compound  space group  system  theory  formation energy [eV]
Pt3Si4Sr2Zn  P-4m2  neutral V(Pt) defect, 1a site (0, 0, 0), Pt-rich conditions  DFT-r2SCAN  2.05